hydroxyl-terminated α-Al2O3(0001) at a bridging OH coverage of 15.3 nm⁻², Cl atom (bonded to Ta; accepting 2 H bonds from O; one of 5 alike) of intact adsorbed TaCl5, coverage 0.73 per nm²
functional: r²SCAN ΔSCF on r²SCAN+rVV10 geometries
remark: not checked against measurements; a bond of the surface opens
Cl 2p3/2 BE shift from the 5-atom average of Cl bonded to Ta in gas-phase TaCl5: -2.72 eV
initial-state Cl 2p3/2 core-level shift vs. Cl bonded to Ta in gas-phase TaCl5, averaged over 5 such atoms: -1.89 eV
ΔBE_final(Cl 2p3/2) vs. Cl bonded to Ta in gas-phase TaCl5, averaged over 5 atoms of this kind: -0.83 eV

hydroxylated anatase TiO2(001), with 4.7 terminal OH per nm², Cl atom (bonded to Ti; accepting an H bond from O; one of 2 alike) of intact adsorbed TiCl4, coverage 0.78 per nm²
functional: HSE06 ΔSCF on r²SCAN+rVV10 geometries
remark: not checked against measurements; the real surface's full reconstruction is left out; a bond of the surface opens
Cl 2p3/2 XPS chemical shift referenced to the Cl atom bonded to Ti in the free TiCl4 molecule: -1.68 eV

α-cristobalite SiO2(101) slab with a surface F density of 4.9 atoms/nm², Cl atom (bonded to Ta; Cl-Ta 2.23 Å) of intact adsorbed TaCl5, coverage 0.61 per nm²
functional: HSE06 ΔSCF on r²SCAN+rVV10 geometries
remark: not checked against measurements
Cl 2p3/2 BE shift from the 5-atom average of Cl bonded to Ta in gas-phase TaCl5: 0.14 eV